(010)-oriented In$_{2}$Ga$_{2}$P$_{3}$As surface in Cm, 4.0 Å film by r2SCAN meta-GGA -> valence band maximum below the vacuum level 5.81 eV